Simulation summary

When the gas-phase dissociation MoMeF2 → MoMeF + F is calculated with CCSD(T)//ωB97X-D3(BJ) (remark: not checked against measurements), the ΔE_diss(0 K) is 5.44 eV.

We ran PBE0-D3(BJ)//ωB97X-D3(BJ) on the gas-phase dissociation SiEtF2 → SiEtF + F (remark: not checked against measurements) and found that its ΔE_diss(0 K) is 5.23 eV.

When the reaction TeS₂(g) → TeS(g) + S(g) is calculated with CCSD(T)//ωB97X-D3(BJ) (remark: not checked against measurements; spin-contaminated), the ΔE_diss(0 K) is 2.51 eV.

We ran ωB97M-V//ωB97X-D3(BJ) on the gas-phase dissociation RhCl(PF3)2 → RhCl(PF3) + PF3 (remark: not checked against measurements; a ground state's spin is unsure) and found that its ΔE_diss(0 K) is 1.83 eV.

When the gas-phase dissociation SnClI3 → SnClI2 + I is calculated with ωB97M-V//ωB97X-D3(BJ) (remark: not checked against measurements), the ΔE_diss(0 K) is 2.24 eV.

When the reaction SiFCl₂(g) → SiFCl(g) + Cl(g) is calculated with ωB97M-V//ωB97X-D3(BJ) (remark: not checked against measurements), the ΔE_diss(0 K) is 2.60 eV.

When the gas-phase dissociation WCpH → WCp + H is calculated with CCSD(T)//ωB97X-D3(BJ) (remark: not checked against measurements; a ground state's spin is unsure; a structure keeps a stray imaginary mode), the ΔE_diss(0 K) is 3.53 eV.

We ran PBE0-D3(BJ)//ωB97X-D3(BJ) on the reaction InH₂F(g) → InHF(g) + H(g) (remark: not checked against measurements) and found that its ΔE_diss(0 K) is 2.79 eV.

We ran B2GP-PLYP-D3(BJ)//ωB97X-D3(BJ) on the gas-phase dissociation tmeda → (CH3)2NCHCH2N(CH3)2 + H (parent molecule: tetramethylethylenediamine) (remark: not checked against measurements) and found that its ΔE_diss(0 K) is 3.69 eV.

We ran ωB97M-V//ωB97X-D3(BJ) on the reaction MoSCl(g) → MoCl(g) + S(g) (remark: not checked against measurements) and found that its ΔE_diss(0 K) is 4.25 eV.

We ran B2GP-PLYP-D3(BJ)//ωB97X-D3(BJ) on the reaction HfF₂Cl(g) → HfF₂(g) + Cl(g) (remark: not checked against measurements; the spin-orbit correction may lower a closed shell slightly too much) and found that its ΔE_diss(0 K) is 5.10 eV.

We ran PBE0-D3(BJ)//ωB97X-D3(BJ) on the gas-phase dissociation ZnMe2(SMe2) → ZnMe2 + Me2S (remark: not checked against measurements) and found that its ΔE_diss(0 K) is 0.25 eV.

When the gas-phase dissociation HfPh(OMe)3 → Hf(OMe)3 + Ph is calculated with B2GP-PLYP-D3(BJ)//ωB97X-D3(BJ) (remark: not checked against measurements), the ΔE_diss(0 K) is 3.96 eV.

When the gas-phase dissociation Mo(NtBu)2Me2 → Mo(NtBu)Me2 + NtBu is calculated with B2GP-PLYP-D3(BJ)//ωB97X-D3(BJ) (remark: not checked against measurements; the double hybrid and the other functionals disagree), the ΔE_diss(0 K) is 5.74 eV.

When the gas-phase dissociation SeMe(NCO) → Se(NCO) + CH3 is calculated with B2GP-PLYP-D3(BJ)//ωB97X-D3(BJ) (remark: not checked against measurements), the ΔE_diss(0 K) is 2.53 eV.

When the gas-phase dissociation PhPO3H2 → C6H6O2P (SMILES O=[P](O)c1ccccc1) + OH (parent molecule: phenylphosphonic acid) is calculated with PBE0-D3(BJ)//ωB97X-D3(BJ) (remark: not checked against measurements), the ΔE_diss(0 K) is 4.86 eV.

When the gas-phase dissociation Mo(C6H6) → Mo + C6H6 is calculated with B2GP-PLYP-D3(BJ)//ωB97X-D3(BJ) (remark: not checked against measurements), the ΔE_diss(0 K) is 1.55 eV.

We ran B2GP-PLYP-D3(BJ)//ωB97X-D3(BJ) on the reaction TaCl(OH)(g) → Ta(OH)(g) + Cl(g) (remark: not checked against measurements; a ground state's spin is unsure; spin-contaminated) and found that its ΔE_diss(0 K) is 5.25 eV.

We ran r²SCAN-D4//ωB97X-D3(BJ) on the gas-phase dissociation InMe2Br → InMeBr + CH3 (remark: not checked against measurements) and found that its ΔE_diss(0 K) is 2.35 eV.

We ran PBE0-D3(BJ)//ωB97X-D3(BJ) on the gas-phase dissociation PH2(OtBu) → PH2 + OtBu (remark: not checked against measurements) and found that its ΔE_diss(0 K) is 3.18 eV.

When the removal of NH₂ from gaseous IrF₂(NH₂) to leave IrF₂ is calculated with r²SCAN-D4//ωB97X-D3(BJ) (remark: not checked against measurements), the ΔE_diss(0 K) is 2.94 eV.

When the gas-phase dissociation InH3(py) → InH3 + pyridine (py: pyridine) is calculated with CCSD(T)//ωB97X-D3(BJ) (remark: not checked against measurements), the ΔE_diss(0 K) is 0.87 eV.

When the removal of CO from gaseous CoH(CO)₃ to leave CoH(CO)₂ is calculated with ωB97M-V//ωB97X-D3(BJ) (remark: not checked against measurements; unsure, as CCSD(T) disagrees; the double hybrid and the other functionals disagree), the ΔE_diss(0 K) is 1.11 eV.

We ran r²SCAN-D4//ωB97X-D3(BJ) on the gas-phase dissociation ZrCp(NH2)3 → Zr(NH2)3 + Cp (remark: not checked against measurements) and found that its ΔE_diss(0 K) is 3.88 eV.

When the gas-phase dissociation TeMe(SiH3) → Te(SiH3) + CH3 is calculated with CCSD(T)//ωB97X-D3(BJ) (remark: not checked against measurements), the ΔE_diss(0 K) is 2.18 eV.

When the gas-phase dissociation GaMe2(CH2SiMe3) → GaMe(CH2SiMe3) + CH3 is calculated with PBE0-D3(BJ)//ωB97X-D3(BJ) (remark: not checked against measurements), the ΔE_diss(0 K) is 3.14 eV.

We ran ωB97M-V//ωB97X-D3(BJ) on the gas-phase dissociation BFCl → BCl + F (remark: not checked against measurements) and found that its ΔE_diss(0 K) is 5.30 eV.

We ran B2GP-PLYP-D3(BJ)//ωB97X-D3(BJ) on the gas-phase dissociation CoCl2(tmeda) → CoCl(tmeda) + Cl (tmeda: tetramethylethylenediamine) (remark: not checked against measurements) and found that its ΔE_diss(0 K) is 3.99 eV.

When the fragmentation of SrBr into strontium and bromine atoms in the vapor phase is calculated with PBE0-D3(BJ)//ωB97X-D3(BJ) (remark: not checked against measurements), the ΔE_diss(0 K) is 3.77 eV.

When the reaction GaCl₃(PH₃)(g) → GaCl₂(PH₃)(g) + Cl(g) is calculated with PBE0-D3(BJ)//ωB97X-D3(BJ) (remark: not checked against measurements), the ΔE_diss(0 K) is 4.28 eV.

We ran r²SCAN-D4//ωB97X-D3(BJ) on the gas-phase dissociation ReO2(OMe) → ReO(OMe) + O (remark: not checked against measurements) and found that its ΔE_diss(0 K) is 7.22 eV.

When vapor-phase B(NH₂) splitting into one boron atom and NH₂ is calculated with CCSD(T)//ωB97X-D3(BJ) (remark: not checked against measurements), the ΔE_diss(0 K) is 5.50 eV.